Simulation summary

crystal, symmetry, system, method, remark, transition level above the valence band top at a hydrostatic volume change of -1.5% (0/-1) [eV], transition level above the valence band top at a hydrostatic volume change of +1.5% (0/-1) [eV], transition level above the valence band top at +2% biaxial strain in the (001) plane in the most favourable orientation (0/-1) [eV], transition level above the valence band top at -1% strain under uniaxial stress along [110] in the most favourable orientation (0/-1) [eV], transition level above the valence band top at +1% strain under uniaxial stress along [110] in the most favourable orientation (0/-1) [eV]
3C-CSi, No. 216, "complex of boron at the silicon position and boron at the silicon position, minimum-energy configuration at every charge state", HSE06, not checked against measurements, 1.031, 1.050, 0.934, 0.977, 1.040